| crystal | space group | case | functional | remark | e²Qq/h (¹⁴N) [MHz] | integrated spin magnetization in the atom's Voronoi volume [electrons] |
|---|---|---|---|---|---|---|
| wurtzite AlN | P63mc | Ni on Al's site, charge +1, spin 1, about C3v symmetry, nucleus: N with 1 Ni at 1.89 Å and 3 Al at 1.90 to 1.94 Å, 1.89 Å from the atom with the most spin, mean of 3 alike | r2SCAN on HSE06 geometries | may be spin-contaminated | 1.79 | 0.214 |